Computed values

ScTaRu2 [P4/mmm, tetragonal]; DFT (r2SCAN); abs(CQ) for Ta: 12.6 MHz; highest pure quadrupole resonance frequency of tantalum: 2.71 MHz; Vzz at the Ru nucleus: 0.64 ×10²¹ V/m²; ηQ(Ru): 0.00; abs(CQ) for Ru: 7.08 MHz; highest pure quadrupole resonance frequency of ruthenium: 2.12 MHz
Cs2MoBr5Cl [Fmm2, orthorhombic]; r²SCAN+U+rVV10; abs(CQ) for Mo: 7.43 MHz; highest pure quadrupole resonance frequency of molybdenum: 2.22 MHz; Vzz at the Cl nucleus: 11.1 ×10²¹ V/m²; ηQ(Cl): 0.60; abs(CQ) for Cl: 21.9 MHz; highest pure quadrupole resonance frequency of chlorine: 11.6 MHz
Ni2Rh3Cu [C2/c, monoclinic]; DFT (r2SCAN); abs(CQ) for Cu: 1.58 MHz; highest pure quadrupole resonance frequency of copper: 0.853 MHz
RuPdAl2 [P4/mmm, tetragonal]; DFT (r2SCAN); abs(CQ) for Pd: 105 MHz; highest pure quadrupole resonance frequency of palladium: 31.4 MHz; Vzz at the Al nucleus: 0.65 ×10²¹ V/m²; ηQ(Al): 0.00; abs(CQ) for Al: 2.31 MHz; highest pure quadrupole resonance frequency of aluminum: 0.693 MHz
La2NiO4 [Cmce]; r²SCAN+U; abs(CQ) for Ni: 39.8 MHz; highest pure quadrupole resonance frequency of nickel: 19.9 MHz
K2CuNiO4 [Fdd2, orthorhombic]; r²SCAN+U; abs(CQ) for Ni: 54.4 MHz; highest pure quadrupole resonance frequency of nickel: 28.7 MHz
MgMnSn [Pnma, orthorhombic]; DFT (r2SCAN); abs(CQ) for Mn: 9.46 MHz; highest pure quadrupole resonance frequency of manganese: 2.57 MHz; Vzz at the Sn nucleus: -7.28 ×10²¹ V/m²; ηQ(Sn): 0.91
MgTiNb [P4/nmm, tetragonal]; DFT (r2SCAN); abs(CQ) for Ti: 8.28 MHz; highest pure quadrupole resonance frequency of titanium: 1.77 MHz; Vzz at the Nb nucleus: 4.58 ×10²¹ V/m²; ηQ(Nb): 0.00; abs(CQ) for Nb: 35.5 MHz; highest pure quadrupole resonance frequency of niobium: 5.91 MHz
Na3MnTi2Te6 [C2/m]; r²SCAN+rVV10; abs(CQ) for Ti: 15.6 MHz; highest pure quadrupole resonance frequency of titanium: 3.09 MHz
Ti2TaAuC [P4/mmm, tetragonal]; DFT (r2SCAN); abs(CQ) for Ta: 4101 MHz; highest pure quadrupole resonance frequency of tantalum: 879 MHz; Vzz at the C nucleus: -0.32 ×10²¹ V/m²; ηQ(C): 0.00
CrTa2O6 [P4_2/mnm, tetragonal]; r²SCAN+U; abs(CQ) for Ta: 854 MHz; highest pure quadrupole resonance frequency of tantalum: 176 MHz
Cu4Au2Al [I4/mmm, tetragonal]; DFT (r2SCAN); abs(CQ) for Al: 2.13 MHz; highest pure quadrupole resonance frequency of aluminum: 0.639 MHz
C17H19ClO [P-1]; r²SCAN+rVV10; abs(CQ) for Cl: 64.4 MHz; highest pure quadrupole resonance frequency of chlorine: 32.3 MHz
Cs2AuTaSe4 [Fddd, orthorhombic]; r²SCAN+rVV10; abs(CQ) for Ta: 286 MHz; highest pure quadrupole resonance frequency of tantalum: 56.7 MHz; Vzz at the Se nucleus: 16.8 ×10²¹ V/m²; ηQ(Se): 0.42
BiU2N2 [I4/mmm, tetragonal]; DFT (r2SCAN); abs(CQ) for N: 0.169 MHz; highest pure quadrupole resonance frequency of nitrogen: 0.166 MHz
Ba2MgSn6 [P-3m1, trigonal]; DFT (r2SCAN); abs(CQ) for Mg: 3.80 MHz; highest pure quadrupole resonance frequency of magnesium: 1.14 MHz; Vzz at the Sn nucleus: -11.6 ×10²¹ V/m²; ηQ(Sn): 0.96
NaSrTaS4 [P2_1/m, monoclinic]; r²SCAN+rVV10; abs(CQ) for Sr: 24.1 MHz; highest pure quadrupole resonance frequency of strontium: 3.70 MHz; Vzz at the Ta nucleus: 12.3 ×10²¹ V/m²; ηQ(Ta): 0.73; abs(CQ) for Ta: 945 MHz; highest pure quadrupole resonance frequency of tantalum: 191 MHz
Na3Sc3RuO8 [R-3m, rhombohedral]; DFT (r2SCAN); abs(CQ) for Sc: 18.0 MHz; highest pure quadrupole resonance frequency of scandium: 3.83 MHz; Vzz at the Ru nucleus: 17.3 ×10²¹ V/m²; ηQ(Ru): 0.85; abs(CQ) for Ru: 193 MHz; highest pure quadrupole resonance frequency of ruthenium: 52.3 MHz
CuSb(PO4)2 [P2_1/m, monoclinic]; DFT (r2SCAN); abs(CQ) for Sb: 64.3 MHz; highest pure quadrupole resonance frequency of antimony: 19.1 MHz
LaZn [Pnma, orthorhombic]; DFT (r2SCAN); abs(CQ) for Zn: 17.1 MHz; highest pure quadrupole resonance frequency of zinc: 5.02 MHz
RbTcCl6 [R-3m, rhombohedral]; r²SCAN+rVV10; abs(CQ) for Tc: 16.2 MHz; highest pure quadrupole resonance frequency of technetium: 2.70 MHz; Vzz at the Cl nucleus: 13.6 ×10²¹ V/m²; ηQ(Cl): 0.34; abs(CQ) for Cl: 26.8 MHz; highest pure quadrupole resonance frequency of chlorine: 13.6 MHz
Ba3Mn2ZrO9 [P6_3/mmc, hexagonal]; r²SCAN+U; abs(CQ) for Zr: 7.40 MHz; highest pure quadrupole resonance frequency of zirconium: 2.22 MHz
CsCaHfF7 [Cmcm, orthorhombic]; DFT (r2SCAN); abs(CQ) for Ca: 2.37 MHz; highest pure quadrupole resonance frequency of calcium: 0.502 MHz; Vzz at the Hf nucleus: 5.06 ×10²¹ V/m²; ηQ(Hf): 0.22; abs(CQ) for Hf: 412 MHz; highest pure quadrupole resonance frequency of hafnium: 87.9 MHz
LiBaBS3 [P2_1/c, monoclinic]; DFT (r2SCAN); abs(CQ) for Ba: 14.5 MHz; highest pure quadrupole resonance frequency of barium: 8.03 MHz; Vzz at the B nucleus: 2.41 ×10²¹ V/m²; ηQ(B): 0.15; abs(CQ) for B: 2.37 MHz; highest pure quadrupole resonance frequency of boron: 1.19 MHz
ScTa4C4 [I4/m, tetragonal]; DFT (r2SCAN); abs(CQ) for Ta: 1185 MHz; highest pure quadrupole resonance frequency of tantalum: 253 MHz; Vzz at the C nucleus: -0.79 ×10²¹ V/m²; ηQ(C): 0.25
C22H28I4N4O2PtS2 [P-1, triclinic]; r²SCAN+rVV10; abs(CQ) for S: 31.2 MHz; highest pure quadrupole resonance frequency of sulfur: 15.9 MHz
Pd8Bi2As [C2/m, monoclinic]; DFT (r2SCAN); abs(CQ) for As: 52.0 MHz; highest pure quadrupole resonance frequency of arsenic: 26.2 MHz
CuC4N10H10Cl2 [P-1, triclinic]; r²SCAN+rVV10; abs(CQ) for Cl: 23.5 MHz; highest pure quadrupole resonance frequency of chlorine: 11.9 MHz
TiTa2Te6 [C2/m, monoclinic]; r²SCAN+rVV10; abs(CQ) for Ta: 1357 MHz; highest pure quadrupole resonance frequency of tantalum: 287 MHz
Sr6N3I2Cl [P-3m1, trigonal]; r²SCAN+rVV10; abs(CQ) for Cl: 1.71 MHz; highest pure quadrupole resonance frequency of chlorine: 0.855 MHz
HoZrSb [I4/mmm]; r²SCAN+rVV10; abs(CQ) for Sb: 27.0 MHz; highest pure quadrupole resonance frequency of antimony: 8.09 MHz
Ti3NiIr2In2Ga [Amm2, orthorhombic]; DFT (r2SCAN); abs(CQ) for In: 161 MHz; highest pure quadrupole resonance frequency of indium: 26.6 MHz; Vzz at the Ga nucleus: 4.48 ×10²¹ V/m²; ηQ(Ga): 0.47; abs(CQ) for Ga: 18.5 MHz; highest pure quadrupole resonance frequency of gallium: 9.60 MHz